At the r2SCAN level, hexagonal La₂O₂S (biaxial ε∥ = +1.6%, (0001) plane) shows a conduction-band effective mass of 0.98 mₑ.
According to PBE+U, alpha-NaFeO2-type InNaO₂ (space group R3̄m) (using the CuInO₂ cell parameters) has a conduction-band effective mass of 0.24 mₑ.
At the LDA level, Li₂CN₂ (space group I4/mmm) (biaxial ε∥ = +1.5%, (001) plane) shows a conduction-band effective mass of 0.72 mₑ.
At the r2SCAN level, NaNCO (space group R3m) shows a conduction-band effective mass of 0.63 mₑ.
According to revPBE, B1 SrSe has a conduction-band effective mass of 0.41 mₑ.
According to PBE, 2H-AlP has a conduction-band effective mass of 0.32 mₑ.
At the LDA (VWN) level, ZnMgSSe (space group P3m1) (at a pressure of 3 GPa) shows a conduction-band effective mass of 0.17 mₑ.
At the LDA level, CuAu-ordered AlGaN₂ (biaxial ε∥ = +1.6%, (001) plane) shows a conduction-band effective mass of 0.28 mₑ.